formula, theory, remark, adsorption energy from the free atom (negative if bound) [eV]
a single Ni adatom on Cu(100) under 3% of biaxial compression, PBEsol, the same calculation in r2SCAN+rVV10 missed its lab check on metal adatoms, -4.052